Simulation summary

BaTeO3(010) surface (space group P2_1/m, no. 11), outermost layer O, subsurface BaTeO
functional: r²SCAN
surface energy γ: 0.5 J/m^2

C14 Laves phase TiFe2 (space group P63/mmc), dilute Sn solute
functional: r²SCAN
remark: it replaces Ti; with a chemical potential of -0.63 eV for the replaced atom
solution energy E_sol (elemental solute reference): -0.07 eV

Y2O2(O2) (space group C2/m, no. 12), (001) face, outermost layer O, subsurface Y
functional: r²SCAN
outward displacement of the outermost O atoms relative to the slab centre: 0.00 angstrom

3R-MoSe2(0001) surface, outermost layer Se, subsurface Mo, from the bulk band edges
functional: HSE06
valence band maximum below the vacuum level: 5.3 eV

CaTa2O6 (space group Pnma), neutral Ca vacancy, Ca-rich
functional: r²SCAN
unrelaxed formation energy E_f: 12.11 eV
change in total magnetization: 2 Bohr magnetons

TiAs2O7 (space group C2/c, no. 15)
functional: r²SCAN
dNN(As–O): 1.66 angstrom
dNN(Ti–O): 1.93 angstrom

GdBiTe3 (space group R3m, no. 160)
functional: r2SCAN+rVV10
E_exf per unit area: 21.6 meV Å⁻²
exfoliation energy: 72 meV atom⁻¹
vacuum potential jump across the isolated layer: 1.12 eV
monolayer thickness excluding van der Waals radii: 7.35 angstrom
relaxation strain of the exfoliated layer: 0.2 %

Ba2TiS4(10-1) surface (space group P2_1/m, no. 11), outermost layer Ba, subsurface S
functional: r2SCAN+rVV10
calculated surface band gap: 2.63 eV

zinc-blende SiGe (space group F-43m), B on Ge's site next to a vacancy of Ge, an ordered alloy
functional: HSE06
remark: B_Ge–v_Ge(0) can rearrange into a lower defect; shallow levels aren't counted
highest stable q: 0 e

YScGeO5(11-2) surface (space group C2/c, no. 15), outermost layer O, subsurface O and O
functional: r²SCAN
calculated surface band gap: 4.14 eV

Ba2SrWO6 (space group C2/m, no. 12), K replacing Ba
functional: r2SCAN with HSE06 band edges
no. of unpaired e⁻ (charge +1): 0.00
no. of unpaired e⁻ (charge 0): 1
no. of unpaired e⁻ (charge -1): 0.00

SrMnIrO6(0001) surface (space group P312, no. 149), outermost layer a half layer of Sr, subsurface 3 O, from the bulk band edges
functional: HSE06
valence band maximum below the vacuum level: 4.4 eV

ScNi2Si2(101) surface (space group I4/mmm, no. 139), outermost layer a half layer of Sc, subsurface Ni
functional: r²SCAN
surface energy γ: 2.0 J/m^2

wurtzite-stannite Cu2HgSiS4(120) surface, outermost layer Si, subsurface CuS
functional: r²SCAN
energy of filled surface states above the top of the valence band: 0.24 eV
direction-averaged surface stress (tensile positive): 0.0 N/m

CdZn2Te3 (space group Cc, no. 9), Te antisite on the Cd site
functional: DD-RSH-CAM
transition level ε(-1/-2) measured from the VBM: 1.71 eV
transition level ε(-1/-2) measured down from the CBM: 0.74 eV

DyBi2O4I (space group P4/mmm, no. 123), vacant Bi site
functional: r2SCAN with HSE06 band edges
remark: further charges may be stable
zero-phonon line for electron capture in charge state -2: 1.65 eV
dFC (electron capture, initial charge state -2): 0.93 eV
average vibrational quantum for electron capture by a centre of charge -2: 43 meV
lower limit on the Huang–Rhys factor for electron capture by a center of charge -2: 21.7
classical electron capture barrier for charge state -2: 0.14 eV
photoluminescence peak energy for radiative recombination of a conduction-band electron with the defect in charge state -2: 0.71 eV